With r2SCAN+U, we obtain for Zn2Ni3F12 in R-3, no. 148 (remark: the magnetic order is undecided) a largest atomic moment of 1.74 μB, a magnetisation of 0.24 T and a lead of parallel spins over the best other order of 0.0 meV per magnetic atom.